DFT results

w-AlN, complex of a zinc-on-aluminum substitution and a lithium-on-aluminum substitution, charge 0, spin 3/2, about Cs symmetry, nucleus: N with 3 Al at 1.89 to 1.92 Å and 1 Li at 2.13 Å, with the most spin, mean of 2 alike
functional: hybrid DFT (HSE06)
¹⁴N Fermi contact hyperfine constant: 6.36 MHz
axial part b of the ¹⁴N hyperfine interaction (A∥ = a_iso + 2b): 11.6 MHz
e²Qq/h (¹⁴N): 5.59 MHz
electric field gradient asymmetry parameter: 0.01
Voronoi atomic spin population ρ: 0.741 electrons
local s-channel spin population (PAW-sphere projection): 0.016 electrons

hexagonal BN, complex of hydrogen in an interstitial position and a carbon-on-nitrogen substitution, at the measured lattice, charge -1, spin 1/2, about C3v symmetry, nucleus: N with 3 B at 1.43 to 1.48 Å, 2.3 Å from the atom with the most spin, mean of 3 alike
functional: PBEsol on HSE06 geometries
remark: this charge is never the stable one
¹⁴N Fermi contact hyperfine constant: 2.72 MHz
axial part b of the ¹⁴N hyperfine interaction (A∥ = a_iso + 2b): 0.81 MHz
e²Qq/h (¹⁴N): -0.37 MHz
Voronoi atomic spin population ρ: 0.018 electrons

ferroelectric orthorhombic HfO2, complex of a tantalum-on-hafnium substitution and a nitrogen-on-oxygen substitution, charge +1, spin 1/2, on the O site with 3 Hf at a mean 2.10 Å, about C1 symmetry, nucleus: N with 1 Ta at 2.00 Å and 2 Hf at 2.25 to 2.26 Å, part of the defect and with the most spin
functional: r²SCAN on HSE06 geometries
remark: the electron may be partly the host's own; in a test radical the isotropic part was over 25% off the all-electron value
¹⁴N Fermi contact hyperfine constant: 45.4 MHz
axial part b of the ¹⁴N hyperfine interaction (A∥ = a_iso + 2b): 36.9 MHz

sinoite (Si2N2O), complex of a fluorine-on-oxygen substitution and a boron-on-silicon substitution, charge -1, spin 1/2, about C1 symmetry, nucleus: N with 3 Si at 1.69 to 1.91 Å, 1.91 Å from the atom with the most spin
functional: r²SCAN on HSE06 geometries
remark: this charge is never the stable one; in a test radical the isotropic part was over 25% off the all-electron value
¹⁴N Fermi contact hyperfine constant: 81.2 MHz
axial part b of the ¹⁴N hyperfine interaction (A∥ = a_iso + 2b): 4.50 MHz

wurtzite GaN (space group P63mc), Mo on Ga's site, charge +2, spin 1/2, about Cs symmetry, nucleus: N with 1 Mo at 1.91 Å and 3 Ga at 2.01 to 2.05 Å, 1.91 Å from the atom with the most spin, mean of 2 alike
functional: DD-PBE0 on HSE06 geometries
¹⁴N Fermi contact hyperfine constant: -2.48 MHz
axial part b of the ¹⁴N hyperfine interaction (A∥ = a_iso + 2b): 2.11 MHz
e²Qq/h (¹⁴N): 0.69 MHz
Voronoi atomic spin population ρ: 0.033 electrons

β-Si3N4, complex of a phosphorus-on-silicon substitution and a magnesium-on-silicon substitution, charge 0, spin 1/2, about C1 symmetry, nucleus: N with 3 Si at 1.74 to 1.77 Å, 2.81 Å from the atom with the most spin
functional: DD-PBE0 on HSE06 geometries
¹⁴N Fermi contact hyperfine constant: 7.24 MHz
axial part b of the ¹⁴N hyperfine interaction (A∥ = a_iso + 2b): 5.87 MHz
e²Qq/h (¹⁴N): -1.35 MHz
Voronoi atomic spin population ρ: 0.102 electrons

MgO (space group Fm-3m), N on O's site next to a vacancy of O, charge 0, spin 1/2, about C2v symmetry, nucleus: N with 6 Mg at 2.04 to 2.09 Å, part of the defect, 4.74 Å from the atom with the most spin
functional: DD-PBE0 on HSE06 geometries
¹⁴N Fermi contact hyperfine constant: 8.48 MHz
axial part b of the ¹⁴N hyperfine interaction (A∥ = a_iso + 2b): 2.75 MHz
e²Qq/h (¹⁴N): 0.84 MHz
Voronoi atomic spin population ρ: 0.052 electrons